Calculated properties

Crystal & Space group & System & Method & Result \\
\hline
SeTeZr & F-43m & (3 1 1) facet & r²SCAN+rVV10 & surface energy 0.71 J/m2 \\
theta-tantalum(III) nitride & - & V_N (q = 0) defect, at the N-rich extreme & r²SCAN & defect formation energy 5.26 eV \\
MnNaNi2O6 & R3 & - & r²SCAN+U & density 5.00 g/cm³; energy above competing phases 150 meV/atom; states at Fermi level 0.42 per eV per atom \\
LuZrOs2 & Fm-3m & (311) surface & r²SCAN & surface energy 2.32 J/m2 \\
yttrium thiophosphate & P-1 & - & r²SCAN+rVV10 & energy of formation -1.22 eV/atom \\
Ga2Nb & I4_1/amd & (1 1 6) facet & learned potential, on a structure that it relaxed and DFT didn't & adsorption energy of H by a learned potential, which relaxed the structure -0.31 eV; adsorption energy of N by a learned potential, which relaxed the structure -0.77 eV; adsorption energy of H less that of N by a learned potential, which relaxed the structure 0.46 eV \\
TiSi2-type titanium digermanide & - & (1 0 1) facet & r²SCAN & work function 4.31 eV \\
GaP with 20% AlP, doped with 10^17.72 cm⁻³ Be, grown at 1000 °C with anion share 0.45 and 10^−1 bar of hydrogen, annealed at 550 °C & - & - & HSE (33% exact exchange) with charged-cell correction & acceptor level 0.0512 eV \\
potassium tin tribromide & R-3 & - & r²SCAN+rVV10 & energy of formation -1.27 eV/atom \\
MgMo6S8 & P-1 & - & r²SCAN & energy of formation -0.89 eV/atom \\
Y2NiPt & Fm-3m & (211) surface, no spin & r²SCAN & surface energy 1.24 J/m2 \\
CsLaAu4 & P6/mmm & - & r²SCAN & net moment 0.00 μB/atom \\
C2Nd2SeZr & P6_3/mmc & (10-10) facet & r²SCAN & work function 2.81 eV \\
C3Hf2W & C2/m & - & r²SCAN & calculated band gap 0.00 eV \\
PPd8 & I4/mmm & - & r²SCAN & energy of formation -0.08 eV/atom \\
CaRhSi & P4/nmm & (001) surface & RPBE & adsorption energy of H by RPBE -0.15 eV; adsorption energy of O by RPBE -1.88 eV; adsorption energy of H less that of O by RPBE 1.73 eV \\